PdIr2Si2 (space group P-3m1) / PET-MAD-S 1.6 (machine-learned potential) / c44 58.74 GPa / Hill-averaged Poisson ratio 0.349 / longitudinal sound speed in the polycrystalline material 4.728 km s⁻¹ / polycrystalline shear wave velocity 2.277 km s⁻¹ / θD^el 313.3 K
rubidium aluminate (space group I-42d) / MACE-MPA-0 (machine-learned potential) / c44 26.81 GPa / Hill-averaged Poisson ratio 0.311 / longitudinal sound speed in the polycrystalline material 5.426 km s⁻¹ / polycrystalline shear wave velocity 2.842 km s⁻¹ / θD^el 374.6 K
rubidium mercury tin telluride (Rb2HgSnTe4) (space group I-42m) / PET-OMAD-S (machine-learned potential) / c44 6.16 GPa / Hill-averaged Poisson ratio 0.272 / longitudinal sound speed in the polycrystalline material 2.157 km s⁻¹ / polycrystalline shear wave velocity 1.207 km s⁻¹ / θD^el 122.3 K
Hf2Ge2SeS (space group P4mm) / PBEsol / c44 81.52 GPa / Hill-averaged Poisson ratio 0.238 / longitudinal sound speed in the polycrystalline material 4.999 km s⁻¹ / polycrystalline shear wave velocity 2.933 km s⁻¹ / θD^el 372.2 K
CsCdYF6 (space group P312) / PET-MAD-S 1.6 (machine-learned potential) / c44 11.33 GPa / Hill-averaged Poisson ratio 0.349 / longitudinal sound speed in the polycrystalline material 3.228 km s⁻¹ / polycrystalline shear wave velocity 1.556 km s⁻¹ / θD^el 186.7 K
AlIn4N2Sb3 (space group R3m) / SevenNet-l3i5 (machine-learned potential) / c44 13.08 GPa / Hill-averaged Poisson ratio 0.395 / longitudinal sound speed in the polycrystalline material 3.340 km s⁻¹ / polycrystalline shear wave velocity 1.392 km s⁻¹ / θD^el 158.5 K
Mn2RuAl3 (space group P4/mmm) / HSE06 (remark: doubtful) / c44 119.9 GPa / Hill-averaged Poisson ratio 0.198 / longitudinal sound speed in the polycrystalline material 6.437 km s⁻¹ / polycrystalline shear wave velocity 3.950 km s⁻¹ / θD^el 532.0 K
lutetium indium telluride (LuInTe2) (space group R3m) / PET-OMAD-S (machine-learned potential) / c44 24.67 GPa / Hill-averaged Poisson ratio 0.286 / longitudinal sound speed in the polycrystalline material 2.583 km s⁻¹ / polycrystalline shear wave velocity 1.413 km s⁻¹ / θD^el 149.4 K
ordered CaSe0.8Te0.2 (space group I4/m) / PET-OMat-S+D3(BJ) (machine-learned potential) / c44 24.62 GPa / Hill-averaged Poisson ratio 0.226 / longitudinal sound speed in the polycrystalline material 4.795 km s⁻¹ / polycrystalline shear wave velocity 2.852 km s⁻¹ / θD^el 315.0 K
Y2RuNi3 (space group R-3m) / PET-OMat-S (machine-learned potential) / c44 42.11 GPa / Hill-averaged Poisson ratio 0.336 / longitudinal sound speed in the polycrystalline material 4.863 km s⁻¹ / polycrystalline shear wave velocity 2.415 km s⁻¹ / θD^el 320.8 K
Cd4PbSeTe4 (space group I4/mmm) / PET-MAD-S 1.6 (machine-learned potential) / c44 20.25 GPa / Hill-averaged Poisson ratio 0.288 / longitudinal sound speed in the polycrystalline material 3.330 km s⁻¹ / polycrystalline shear wave velocity 1.818 km s⁻¹ / θD^el 197.8 K
francium zinc iodide (FrZnI3) (space group P63/mmc) / PET-MAD-S 1.6+D3(BJ) (machine-learned potential) / c44 4.48 GPa / frequency of the highest optical mode at Γ in the computed cell 168.7 cm-1 / Hill-averaged Poisson ratio 0.292
hafnium zirconium lithium nitride (Hf2ZrLiN) (space group P4/mmm) / PET-OMat-S (machine-learned potential) / c44 53.08 GPa / Hill-averaged Poisson ratio 0.285 / longitudinal sound speed in the polycrystalline material 4.873 km s⁻¹ / polycrystalline shear wave velocity 2.670 km s⁻¹ / θD^el 341.1 K
sodium indium rhodium chloride (Na2InRhCl6) (space group R3) / PBEsol / c44 5.40 GPa / largest atomic spin magnetic moment 1.542 Bohr magnetons / Hill-averaged Poisson ratio 0.289 / longitudinal sound speed in the polycrystalline material 3.003 km s⁻¹ / polycrystalline shear wave velocity 1.635 km s⁻¹ / θD^el 185.2 K
ordered Mg0.75Hg0.25S (space group P-43m) / r2SCAN / c44 29.09 GPa / Hill-averaged Poisson ratio 0.353 / longitudinal sound speed in the polycrystalline material 4.917 km s⁻¹ / polycrystalline shear wave velocity 2.341 km s⁻¹ / θD^el 274.2 K
rubidium yttrium cesium sulfide (RbY2CsS4) (space group P-6m2) / PET-OMAD-S (machine-learned potential) / c44 27.87 GPa / Hill-averaged Poisson ratio 0.239 / longitudinal sound speed in the polycrystalline material 4.506 km s⁻¹ / polycrystalline shear wave velocity 2.638 km s⁻¹ / θD^el 290.0 K